Simulation summary

GeGa2Te4 (#82) was studied in DFT-PBEsol (remark: doubtful: the cell is unstable against strain in DFT), where its second-order elastic constant C11 equals 33.98 GPa, its second-order elastic constant C12 equals 13.96 GPa, its second-order elastic constant C13 equals 23.96 GPa, its second-order elastic constant C33 equals 28.43 GPa and its second-order elastic constant C44 equals -8.99 GPa.

CoFe2Si (#139) was studied in SevenNet-0 (machine-learned potential), where its second-order elastic constant C11 equals 341.8 GPa, its second-order elastic constant C12 equals 69.61 GPa, its second-order elastic constant C13 equals 207.5 GPa, its second-order elastic constant C33 equals 239.4 GPa, its second-order elastic constant C44 equals 126.0 GPa and its formation energy referenced to the Fm-3m phases of Fe3Si and Co3Si equals 49.20 meV atom⁻¹.

Within SevenNet-0 (machine-learned potential), SnNiPdZr (#216) is found to have a second-order elastic constant C11 of 127.1 GPa, a second-order elastic constant C12 of 143.3 GPa and a second-order elastic constant C44 of 16.49 GPa.

Within PET-MAD-S 1.6 (machine-learned potential), Sn2InSe4 (#122) is found to have a second-order elastic constant C11 of 64.74 GPa, a second-order elastic constant C12 of 22.06 GPa, a second-order elastic constant C13 of 21.16 GPa, a second-order elastic constant C33 of 48.61 GPa and a second-order elastic constant C44 of -3.23 GPa.

NbTaTi2C3 (#160) was studied in PET-OMat-S (machine-learned potential) (remark: doubtful: the cell is unstable against strain in DFT), where its second-order elastic constant C11 equals 391.6 GPa, its second-order elastic constant C12 equals 132.8 GPa, its second-order elastic constant C13 equals 127.6 GPa, its second-order elastic constant C33 equals 330.1 GPa and its second-order elastic constant C44 equals -11.23 GPa.

Sn2Ca4N (#141) was studied in DFT-PBEsol (remark: doubtful: the cell is unstable against strain in DFT), where its second-order elastic constant C11 equals 97.73 GPa, its second-order elastic constant C12 equals 25.25 GPa, its second-order elastic constant C13 equals 31.75 GPa, its second-order elastic constant C33 equals 75.73 GPa and its second-order elastic constant C44 equals -21.74 GPa.

Within DFT-PBEsol, ReLaK2N4 (#82) (remark: doubtful: the cell is unstable against strain in DFT) is found to have a second-order elastic constant C11 of 84.85 GPa, a second-order elastic constant C12 of 34.33 GPa, a second-order elastic constant C13 of 40.15 GPa, a second-order elastic constant C33 of 33.71 GPa and a second-order elastic constant C44 of -10.33 GPa.

Within MACE-MPA-0 (machine-learned potential), Bi3Sn4In4Sb (#156) is found to have a second-order elastic constant C11 of 32.88 GPa, a second-order elastic constant C12 of 35.56 GPa, a second-order elastic constant C13 of 26.99 GPa, a second-order elastic constant C33 of 33.72 GPa, a second-order elastic constant C44 of -3.56 GPa and a largest normal-mode wavenumber at the simulation cell's Brillouin-zone center of 107.8 1/cm.

Within MACE-MPA-0 (machine-learned potential), Sc2RuBi (P4/mmm) is found to have a second-order elastic constant C11 of 187.0 GPa, a second-order elastic constant C12 of 28.18 GPa, a second-order elastic constant C13 of 39.66 GPa, a second-order elastic constant C33 of 83.47 GPa and a second-order elastic constant C44 of -1.40 GPa.

Within DFT-PBEsol, HgGeS (#156) is found to have a second-order elastic constant C11 of 56.35 GPa, a second-order elastic constant C12 of 16.25 GPa, a second-order elastic constant C13 of 10.91 GPa, a second-order elastic constant C33 of 18.82 GPa and a second-order elastic constant C44 of -1.87 GPa.

CuNiZr4 (#124) was studied in PET-OMat-S (machine-learned potential), where its second-order elastic constant C11 equals 142.1 GPa, its second-order elastic constant C12 equals 109.2 GPa, its second-order elastic constant C13 equals 82.86 GPa, its second-order elastic constant C33 equals 152.7 GPa and its second-order elastic constant C44 equals 31.05 GPa.

Within MACE-MPA-0 (machine-learned potential), AlAuTa2 (#99) is found to have a second-order elastic constant C11 of 263.1 GPa, a second-order elastic constant C12 of 132.0 GPa, a second-order elastic constant C13 of 156.6 GPa, a second-order elastic constant C33 of 246.6 GPa and a second-order elastic constant C44 of 41.38 GPa.